Computed values

Compound  Symmetry  Method  Remark  E$_f$ [eV atom⁻¹]  expt.
Cs4Sn3PbI12  I4/m  DFT-PBE  -  -1.09  -
YAlSi  Cmcm  PET-OMat-S (machine-learned potential)  -  -0.62  -
Al$_5$Cu$_2$Rh$_5$Ti$_2$  P4mm, #99  SevenNet-0 (machine-learned potential)  -  -0.82  -
Ta2VN3  P-6  r²SCAN+rVV10  doubtful: it includes the strain energy of another functional's geometry  -1.34  -
NiCoFe$_2$B$_4$  Pm, #6  RPBE  doubtful: it includes the strain energy of another functional's geometry  -0.29  -
In₂AlGaO₆  No. 8  DFT-PBEsol  -  -1.96  -
VTaN$_2$  P321, #150  DFT-PBEsol  -  -1.27  -
TiO2  P3221  DFT-PBE  -  -3.03  TiO2 (phase not stated): formation enthalpy = -939.7 kJ/mol, or -3.246 eV/atom (298.15 K)